We ran DFT-r2SCAN on the monoclinic Y₂FeCrO₆ (211) surface (P2₁/c) and found that its γ_surf is 1.5 J m-2.